Task: estimate the PBEsol on rescaled r²SCAN geometries result for cleavage through a sheet of Ni on Rh sites in the (111) plane of cubic Rh (elemental rhodium) (Fm$\bar{3}$m, #225) (1 Ni per 4 primitive in-plane unit cells (planar density 4.0 × 10¹⁴ cm⁻²), electrically neutral cell, fracture plane between layers initially 2.19 Å apart) (remark: the same calculation in r2SCAN missed its lab check; may be of another magnetic state).
Answer: change in the relaxed work of separation per Ni atom (its segregation energy from the crystal to the new surface, negative if it embrittles) -0.12 eV and relative change in the relaxed work of separation (from the pure crystal's) -1.6 %